{"formula": "high-pressure clinoenstatite (magnesium metasilicate)", "case": "shear strain of +1.8% between the [001] and [010] directions", "xc": "PBEsol", "remark": "doubtful", "direction-averaged hole mass mh (harmonic mean) [m_0]": 2.562}
{"formula": "ordered ZrTa0.5Nb0.5Ge", "sg": "Immm, #71", "xc": "r²SCAN", "distance from zirconium to the furthest atom in its first coordination sphere [Å]": 2.818}
{"formula": "TiMo5Ge2", "sg": "P-4m2, #115", "case": "pressurized to 4 GPa", "xc": "PBEsol", "atomic volume [A^3/atom]": 15}
{"formula": "In5PAs4", "sg": "Imm2", "case": "+1.5% biaxial strain in the (100) plane", "xc": "r²SCAN", "atomic volume [A^3/atom]": 28}